First-principles data

* KCa2La5Eu4 [P-3m1]: r2SCAN+rVV10 largest atomic moment 7.43 μB, magnetisation 0.77 T, size of the spin polarisation at Fermi level 22 %, lead of parallel spins over the best other order 5 meV per magnetic atom
* HfNi3 [I4/mmm]: r2SCAN meta-GGA bulk modulus 196 GPa
* Ca5V3O13H [P63]: r2SCAN+U net magnetic moment 0.00 μB/atom
* Y5SiTe4 [C2/m]: r2SCAN+rVV10 formation energy -1.52 eV/atom
* Cu2Fe13Si4 [R-3m]: r2SCAN meta-GGA density 7.44 g/cm³, energy above competing phases 38 meV/atom, cohesive energy 4.72 eV/atom, states at Fermi level 0.55 per eV per atom
* ThB2O5 [C2/c]: r2SCAN meta-GGA hole self-trapping energy 0.71 eV, depth of the self-trapped hole's level 2.32 eV
* Ru2Sc [Fd-3m]: r2SCAN meta-GGA formation energy -0.36 eV/atom
* Ir3B [P63/mmc], (20-23) surface: r2SCAN meta-GGA surface energy 2.32 J/m2
* Pb2SeI2 [R-3m]: HSE06+D3 calculated least direct gap 1.75 eV, calculated band gap with spin-orbit coupling 1.04 eV, density 7.12 g/cm³, energy above competing phases 9 meV/atom
* AlGeSbO6 [P42nm]: r2SCAN+rVV10 mean electron effective mass 0.33 m_e
* IrTaGe [F-43m], H_i: r2SCAN meta-GGA change of the cell's net moment with one H atom added 0.00 μB
* LaBiAl2O6 [Pmc21]: HSE06 (on a learned potential's structures, which DFT didn't relax again where its forces were small, with any size correction from that potential's own relaxations, and in HSE06's lattice) migration barrier for interstitial Cu along the easiest path, by HSE06 1.72 eV
* Mo3InSeS2 [Pm]: r2SCAN+rVV10 volume 20.7 Å³/atom
* CdCaSrF6 [P-3m1]: r2SCAN meta-GGA density 4.61 g/cm³, energy above competing phases 16 meV/atom, cohesive energy 4.76 eV/atom
* Ti2S3 [C2/m]: r2SCAN meta-GGA net magnetic moment 0.00 μB/atom
* NaSi2N3 [Cmc21], (110) surface: r2SCAN meta-GGA ionization energy 4.54 eV
* Al3WMo4O20 [P-1]: r2SCAN+U (remark: the magnetic order is undecided) largest atomic moment 0.73 μB, magnetisation 0.00 T, lead of parallel spins over the best other order -1 meV per magnetic atom
* Sc7As3Se [P4/nmm]: r2SCAN meta-GGA (remark: the magnetic order is undecided) largest atomic moment 0.34 μB, magnetisation 0.07 T, size of the spin polarisation at Fermi level 22 %, lead of parallel spins over the best other order 0.0 meV per magnetic atom
* AlZn4Cd2CuS8 [P-42m]: r2SCAN meta-GGA formation energy -0.92 eV/atom
* HfGe2 [Fddd]: r2SCAN meta-GGA shear modulus 87 GPa, Young's modulus 211 GPa
* Al2ScLuO6 [Pmc21]: r2SCAN meta-GGA shear modulus 128 GPa, Young's modulus 323 GPa
* SnGeCl2F4 [Cm]: optB86b-vdW calculated least direct gap 3.36 eV
* SbS2 [C2/m]: r2SCAN+rVV10 calculated band gap 0.91 eV
* Ti3HfO8 (001) surface [Cm]: r2SCAN+rVV10 surface energy 0.85 J/m2